formula & case & method & remark & initial-state ΔBE(O 1s) vs. the O mean in the defect-free film [eV] & initial-state O 1s core-level shift (CLS) from the same atom's binding energy in the pristine structure [eV] \\
\hline
non-crystalline In–Ga–Zn oxide with [In]:[Ga]:[Zn] = 1:3:2 & O atom (bonded to 2 Ga and 2 Zn; 3.51 Å from the defect) at interstitial H (charge -1; as H on metal; nearest metals Ga at 1.6 Å, Zn at 2.3 Å, Zn at 2.4 Å, Ga at 2.7 Å and Zn at 3.1 Å) & r2SCAN & not checked against measurements; a learned potential made the glass; usually not the lowest form at this charge; without the cell's charged background, about 0.2 eV higher per unit of positive charge; with the core hole its sign may differ & 0.51 & 0.05 \\
amorphous In-Zn-O with In:Zn = 1:1 & O atom (bonded to 4 In; to 3 In without the defect; 3.46 Å from the defect) at interstitial H (charge +1; as a hydroxyl; nearest metals Zn at 2.5 Å, Zn at 2.6 Å, Zn at 2.6 Å, In at 2.6 Å and In at 2.8 Å) & r2SCAN & not checked against measurements; a learned potential made the glass; without the cell's charged background, about 0.2 eV higher per unit of positive charge; with the core hole its sign may differ & 0.04 & 0.17 \\
amorphous Ga-Zn-O with Ga:Zn = 1:2 & O atom (bonded to 4 Zn; 3.11 Å from the defect) at an O vacancy (charge +2; the missing O was bonded to 2 Ga and 2 Zn; nearest metals Zn at 2.1 Å, Ga at 2.2 Å, Ga at 2.5 Å, Zn at 2.6 Å and Zn at 3.1 Å) & r2SCAN & not checked against measurements; a learned potential made the glass; includes a lasting rearrangement of the glass; without the cell's charged background, about 0.2 eV higher per unit of positive charge; with the core hole its sign may differ & 0.15 & 0.10 \\
non-crystalline In–Ga–Zn oxide with [In]:[Ga]:[Zn] = 1:2:1 & O atom (bonded to 1 In, 1 Ga and 1 Zn; 2.03 Å from the defect) at interstitial H (charge -1; as a hydroxyl; nearest metals Zn at 2.2 Å, Ga at 2.2 Å, In at 2.7 Å, Zn at 2.8 Å and Ga at 3.1 Å) & r2SCAN & not checked against measurements; a learned potential made the glass; metals trap two of the electrons, and in HSE06 such forms are almost never as stable as charge +1; without the cell's charged background, about 0.2 eV higher per unit of positive charge; with the core hole its sign may differ & -0.11 & 0.20 \\
amorphous In-Ga-Zn oxide (In:Ga:Zn = 1:3:6) & O atom (bonded to 1 Ga and 2 Zn; 3.08 Å from the defect) at an O vacancy holding one H (charge +1; as H on metal; the missing O was bonded to 1 Ga and 3 Zn; nearest metals Zn at 1.8 Å, Zn at 1.8 Å, Zn at 2.7 Å, Zn at 2.9 Å and Ga at 2.9 Å) & r2SCAN & not checked against measurements; a learned potential made the glass; includes a lasting rearrangement of the glass; without the cell's charged background, about 0.2 eV higher per unit of positive charge; with the core hole its sign may differ & 0.14 & -0.05 \\
non-crystalline In–Ga–Zn oxide with [In]:[Ga]:[Zn] = 2:1:3 & O atom (bonded to 3 In and 1 Zn; 2.85 Å from the defect) at an O vacancy holding one H (charge +1; as H on metal; the missing O was bonded to 2 In and 2 Zn; nearest metals Zn at 1.8 Å, In at 2.0 Å, In at 2.5 Å, Zn at 2.7 Å and In at 3.5 Å) & r2SCAN & not checked against measurements; a learned potential made the glass; without the cell's charged background, about 0.2 eV higher per unit of positive charge; with the core hole its sign may differ & 0.76 & -0.01 \\
amorphous Ga-Zn-O with Ga:Zn = 1:5 & O atom (bonded to 2 Ga and 1 Zn; 2.88 Å from the defect) at an O vacancy holding one H (charge +1; as H on metal; the missing O was bonded to 2 Ga and 1 Zn; nearest metals Ga at 1.9 Å, Ga at 2.0 Å, Zn at 2.6 Å, Zn at 3.0 Å and Zn at 3.4 Å) & r2SCAN & not checked against measurements; a learned potential made the glass; without the cell's charged background, about 0.2 eV higher per unit of positive charge; with the core hole its sign may differ & 0.43 & 0.30 \\
amorphous In-Ga-O with In:Ga = 1:2 & O atom (neighbours Ga at 1.80 Å (which has 4 O), Ga at 1.98 Å (5 O), In at 2.29 Å (6 O); 2.59 Å from the defect) at an O vacancy holding one H (charge +1; as H on metal; the missing O was bonded to 1 In and 3 Ga; nearest metals Ga at 1.9 Å, Ga at 1.9 Å, Ga at 2.4 Å, In at 2.7 Å and Ga at 3.2 Å) & r2SCAN & not checked against measurements; a learned potential made the glass; without the cell's charged background, about 0.2 eV higher per unit of positive charge; with the core hole its sign may differ & 0.31 & 0.50 \\
amorphous In-Zn-O with In:Zn = 5:1 & O atom (bonded to 3 In and 1 Zn; 3.93 Å from the defect) at interstitial H (charge -1; as a hydroxyl; nearest metals Zn at 2.5 Å, In at 2.6 Å, In at 2.6 Å, In at 2.7 Å and In at 3.1 Å) & r2SCAN & not checked against measurements; a learned potential made the glass; it may ionize in a larger cell; metals trap two of the electrons, and in HSE06 such forms are almost never as stable as charge +1; includes a lasting rearrangement of the glass; without the cell's charged background, about 0.2 eV higher per unit of positive charge; with the core hole its sign may differ & 0.32 & -0.12 \\
non-crystalline In–Ga–Zn oxide with [In]:[Ga]:[Zn] = 4:1:1 & O atom (bonded to 3 In and 1 Zn; 3.42 Å from the defect) at an O vacancy (charge 0; the missing O was bonded to 4 In; nearest metals In at 1.8 Å, In at 2.1 Å, In at 2.2 Å, In at 2.8 Å and In at 3.5 Å) & r2SCAN & not checked against measurements; a learned potential made the glass; includes a lasting rearrangement of the glass; with the core hole its sign may differ & -0.26 & -0.12 \\
amorphous In-Zn-O with In:Zn = 2:1 & O atom (bonded to 1 In and 2 Zn; 2.89 Å from the defect) at an O vacancy holding one H (charge +1; as H on metal; the missing O was bonded to 3 In and 1 Zn; nearest metals In at 2.1 Å, Zn at 2.4 Å, In at 2.6 Å, In at 2.7 Å and In at 3.0 Å) & r2SCAN & not checked against measurements; a learned potential made the glass; includes a lasting rearrangement of the glass; without the cell's charged background, about 0.2 eV higher per unit of positive charge; with the core hole its sign may differ & 0.18 & 0.33 \\
amorphous In-Ga-O with In:Ga = 2:1 & O atom (bonded to 4 In; 3.89 Å from the defect) at an O vacancy holding one H (charge -1; as H on metal; the missing O was bonded to 2 In and 1 Ga; nearest metals In at 1.9 Å, In at 2.0 Å, Ga at 2.8 Å, In at 3.4 Å and In at 3.4 Å) & r2SCAN & not checked against measurements; a learned potential made the glass; it may ionize in a larger cell; metals trap two of the electrons, and in HSE06 such forms are almost never as stable as charge +1; includes a lasting rearrangement of the glass; without the cell's charged background, about 0.2 eV higher per unit of positive charge; with the core hole its sign may differ & -0.47 & -0.49 \\
low-density amorphous InGaZnO$_{4}$ (5.24 g/cm³) & O atom (bonded to 2 Ga and 1 Zn; 2.90 Å from the defect) at an O vacancy (charge 0; the missing O was bonded to 2 Ga and 1 Zn; nearest metals Ga at 1.3 Å, Ga at 1.5 Å, Zn at 3.1 Å, Ga at 3.9 Å and In at 3.9 Å) & r2SCAN & not checked against measurements; a learned potential made the glass; with the core hole its sign may differ & 0.01 & -0.10 \\
non-crystalline In–Ga–Zn oxide with [In]:[Ga]:[Zn] = 2:3:1 & O atom (bonded to 1 In and 2 Ga; 3.37 Å from the defect) at interstitial H (charge -1; as H on metal; nearest metals Ga at 1.9 Å, In at 1.9 Å, Ga at 3.0 Å, Ga at 3.2 Å and Ga at 3.3 Å) & r2SCAN & not checked against measurements; a learned potential made the glass; usually not the lowest form at this charge; without the cell's charged background, about 0.2 eV higher per unit of positive charge; with the core hole its sign may differ & 0.49 & -0.01 \\
amorphous Ga-Zn-O with Ga:Zn = 2:1 & O atom (bonded to 2 Ga and 1 Zn; 2.45 Å from the defect) at an O vacancy with one H 2.2 Å away (charge -1; as H on metal; the missing O was bonded to 2 Ga and 1 Zn; the metals nearest to the vacant site are Ga at 1.2 Å, Zn at 1.9 Å, Ga at 2.4 Å, Ga at 2.7 Å and Zn at 3.1 Å) & r2SCAN & not checked against measurements; a learned potential made the glass; metals trap two of the electrons; without the cell's charged background, about 0.2 eV higher per unit of positive charge; with the core hole its sign may differ & -0.05 & -0.05 \\
amorphous In-Zn-O with In:Zn = 1:2 & O atom (bonded to 1 In and 3 Zn; 2.74 Å from the defect) at interstitial H (charge -1; as H on metal; nearest metals Zn at 1.6 Å, In at 2.2 Å, Zn at 2.4 Å, In at 3.1 Å and Zn at 3.1 Å) & r2SCAN & not checked against measurements; a learned potential made the glass; usually not the lowest form at this charge; without the cell's charged background, about 0.2 eV higher per unit of positive charge; with the core hole its sign may differ & 0.37 & -0.01 \\
amorphous Ga-Zn-O with Ga:Zn = 1:1 & O atom (bonded to 3 Ga; 2.57 Å from the defect) at interstitial H (charge -1; as H on metal; nearest metals Ga at 1.5 Å, Zn at 2.1 Å, Ga at 2.7 Å, Zn at 2.9 Å and Ga at 3.1 Å) & r2SCAN & not checked against measurements; a learned potential made the glass; usually not the lowest form at this charge; without the cell's charged background, about 0.2 eV higher per unit of positive charge; with the core hole its sign may differ & 0.10 & -0.73 \\
non-crystalline In–Ga–Zn oxide with [In]:[Ga]:[Zn] = 1:4:1 & O atom (bonded to 1 In and 2 Ga; 2.76 Å from the defect) at interstitial H (charge -1; as H on metal; nearest metals Zn at 1.6 Å, Ga at 1.8 Å, Ga at 2.4 Å, Ga at 2.8 Å and Ga at 2.9 Å) & r2SCAN & not checked against measurements; a learned potential made the glass; usually not the lowest form at this charge; includes a lasting rearrangement of the glass; without the cell's charged background, about 0.2 eV higher per unit of positive charge; with the core hole its sign may differ & 0.01 & -0.12 \\
amorphous In-Ga-Zn oxide (In:Ga:Zn = 3:2:1) & O atom (bonded to 2 In and 1 Zn; 2.46 Å from the defect) at interstitial H (charge -1; as H on metal; nearest metals In at 1.8 Å, In at 1.9 Å, In at 2.7 Å, In at 3.0 Å and Zn at 3.2 Å) & r2SCAN & not checked against measurements; a learned potential made the glass; usually not the lowest form at this charge; without the cell's charged background, about 0.2 eV higher per unit of positive charge; with the core hole its sign may differ & -0.68 & -0.43 \\
non-crystalline In–Ga–Zn oxide with [In]:[Ga]:[Zn] = 2:1:2 & O atom (bonded to 3 In and 1 Ga; 3.77 Å from the defect) at interstitial H (charge -1; as a hydroxyl; nearest metals Ga at 2.3 Å, Ga at 2.5 Å, Ga at 2.6 Å, Zn at 2.6 Å and In at 2.6 Å) & r2SCAN & not checked against measurements; a learned potential made the glass; metals trap two of the electrons, and in HSE06 such forms are almost never as stable as charge +1; includes a lasting rearrangement of the glass; without the cell's charged background, about 0.2 eV higher per unit of positive charge; with the core hole its sign may differ & 0.28 & 0.27 \\
Ga$_{2}$O$_{3}$ in the amorphous state & O atom (neighbours Ga at 1.89 Å (which has 4 O), Ga at 1.91 Å (4 O), Ga at 2.01 Å (5 O); 1.68 Å from the defect) at an O vacancy (charge +2; the missing O was bonded to 3 Ga; nearest metals Ga at 1.6 Å, Ga at 2.0 Å, Ga at 2.1 Å, Ga at 3.6 Å and Ga at 3.6 Å) & r2SCAN & not checked against measurements; a learned potential made the glass; includes a lasting rearrangement of the glass; without the cell's charged background, about 0.2 eV higher per unit of positive charge; with the core hole its sign may differ & 0.22 & 0.78 \\
In$_{2}$O$_{3}$ in the amorphous state & O atom (bonded to 4 In; 3.02 Å from the defect) at an O vacancy with one H 2.6 Å away (charge -1; as H on metal; the missing O was bonded to 4 In; the metals nearest to the vacant site are In at 1.8 Å, In at 2.1 Å, In at 2.3 Å, In at 3.0 Å and In at 3.9 Å) & r2SCAN & not checked against measurements; a learned potential made the glass; it may ionize in a larger cell; metals trap two of the electrons, and in HSE06 such forms are almost never as stable as charge +1; without the cell's charged background, about 0.2 eV higher per unit of positive charge; with the core hole its sign may differ & 0.48 & 0.02 \\
amorphous In-Zn-O with In:Zn = 1:5 & O atom (bonded to 4 Zn; 3.63 Å from the defect) at interstitial H (charge +1; as a hydroxyl; nearest metals Zn at 2.3 Å, Zn at 2.4 Å, Zn at 2.5 Å, Zn at 2.6 Å and Zn at 3.1 Å) & r2SCAN & not checked against measurements; a learned potential made the glass; without the cell's charged background, about 0.2 eV higher per unit of positive charge; with the core hole its sign may differ & 0.08 & 0.06 \\
non-crystalline In–Ga–Zn oxide with [In]:[Ga]:[Zn] = 10:1:1 & O atom (bonded to 3 In and 1 Zn; 2.79 Å from the defect) at an O vacancy holding one H (charge +1; as H on metal; the missing O was bonded to 4 In; nearest metals In at 2.0 Å, In at 2.5 Å, In at 2.6 Å, In at 3.4 Å and In at 4.2 Å) & r2SCAN & not checked against measurements; a learned potential made the glass; without the cell's charged background, about 0.2 eV higher per unit of positive charge; with the core hole its sign may differ & 0.37 & 0.07 \\